DFT results

## α-cristobalite SiO2(101) with 4.9 single silanols per nm², etch step (*O)3SiF + COF2(g) → (*O)2SiF2 + *OCOF (COF2 breaking the Si-O back bond), 1.63 nm² cell
HSE06-D3(BJ)//r²SCAN+rVV10 with a CCSD(T) cluster correction results
remark: not checked against measurements
adsorption energy before reaction (negative if bound): -0.43 eV
reaction energy (from the separated reactants to the product): 0.06 eV

## F-covered Ge(111) with one adatom bound to each topmost Ge, etch step (*Ge)3GeF + HF(g) → (*Ge)2GeF2 + *GeH (HF breaking the Ge-Ge back bond), 1.25 nm² cell
r²SCAN+rVV10 results
remark: not checked against measurements; a structure isn't fully relaxed
adsorption energy before reaction (negative if bound): -0.41 eV
reaction energy (from the separated reactants to the product): 0.46 eV

## Si(100)-(2×1), with one F on each dimer atom, etch step (*Si)2(*SiF)Si• + HCl(g) → (*Si)2(*SiF)SiCl + H(g) (the dangling bond taking Cl from HCl), 1.18 nm² cell
RPBE//r²SCAN+rVV10 results
remark: not checked against measurements
adsorption energy before reaction (negative if bound): 0.14 eV
reaction energy (from the separated reactants to the separated products): 0.67 eV
reaction energy (from the separated reactants to the adsorbed products, before desorption): 0.70 eV
desorption energy of the gaseous product: -0.03 eV

## Si0.5Ge0.5(100)-(2×1), with one Cl on each dimer atom, etch step (*Ge)2SiCl2 + HCl(g) → (*Ge)SiCl3 + *GeH (HCl breaking the Si-Ge back bond; once the site has reacted with 1 HCl), at the Si that starts bonded to Cl at 2.05, Cl at 2.07, Ge at 2.40 and Ge at 2.41 Å, whose 2.41 Å bond breaks, 1.22 nm² cell
rev-vdW-DF2//r²SCAN+rVV10 results
remark: not checked against measurements; includes the strain of a crowded layer; one random arrangement of the alloy
adsorption energy before reaction (negative if bound): -0.16 eV
reaction energy (from the separated reactants to the product, at the best site found): -0.51 eV

## otherwise H-covered 4H-SiC(0001) with bilayer steps, reaction Al(CH3)3(g) → Al(CH3)2* + CH3* (dissociative adsorption; Al(CH3)2 goes to the C atom and CH3 to the Si atom) at an atom of a step's edge and the lower terrace's nearest (bare C and bare Si), 2.62 nm² cell
r²SCAN+rVV10 results
remark: not checked against measurements
adsorption energy before reaction (negative if bound): -0.45 eV
reaction energy (from the separated reactants to the product): -3.72 eV

## fluorinated rutile SnO2(110), with 9.3 F per nm², ligand transfer F* + BCl3 → Cl* + BFCl2, which hands Cl to a top Sn atom (originally bonded to 5 O and 1 F), 1.29 nm² cell
HSE06-D3(BJ)//r²SCAN+rVV10 results
remark: not checked against measurements; sensitive to the slab's thickness
adsorption energy before reaction (negative if bound): -0.44 eV
reaction energy (from the separated reactants to the separated products): -0.92 eV
reaction energy (from the separated reactants to the adsorbed products, before desorption): -1.24 eV
desorption energy of the gaseous product: 0.32 eV

## otherwise hydrogen-covered (0001) face of GaN subjected to +1.5% strain parallel to the surface, reaction NH3(g) + CH3* → NH2* + CH4(g) (exchange with a surface group; the molecule's H atom bonds to the surface group's C atom, and the rest of the molecule stays on the surface) at a surface Ga atom, H on three top atoms in four, a neighbouring Ga bears H, 1.08 nm² cell
HSE06-D3(BJ)//r²SCAN+rVV10 results
remark: not checked against measurements
adsorption energy before reaction (negative if bound): -1.93 eV
reaction energy (from the separated reactants to the separated products): -0.59 eV
reaction energy (from the separated reactants to the adsorbed products, before desorption): -0.62 eV
desorption energy of the gaseous product: 0.03 eV

## beta-Si3N4 (0001) surface, 6.0 NH2/nm² + 6.0 NH/nm², reaction N-H* + SiMe3(NC4H8) → N-SiMe3* + pyrrolidine (first ligand exchange), 1.50 nm² cell
HSE06-D3(BJ)//r²SCAN+rVV10 results
remark: not checked against measurements
adsorption energy before reaction (negative if bound): -0.71 eV
reaction energy (from the separated reactants to the separated products): -0.44 eV
reaction energy (from the separated reactants to the adsorbed products, before desorption): -0.86 eV
desorption energy of the gaseous product: 0.42 eV